Computed values

An H atom (of a hydroxyl; nearest O at 0.971 and 2.08 Å; its O has Ga at 1.92 Å (which has 5 O), In at 2.18 Å (5 O)) at interstitial H (charge -1; as a hydroxyl; nearest metals Ga at 2.4 Å, In at 2.7 Å, Ga at 2.7 Å, In at 2.9 Å and Ga at 3.2 Å) in melt-quenched amorphous InGaZnO4 (quench rate 3 K/ps) was studied in r2SCAN (remark: such values missed their lab check, which had only other elements; a learned potential made the glass; it may ionize in a larger cell; metals trap two of the electrons, and in HSE06 such forms are almost never as stable as charge +1), where its ²H quadrupole coupling constant C_Q equals 0.276 MHz and its asymmetry η_Q of the quadrupole coupling tensor equals 0.09.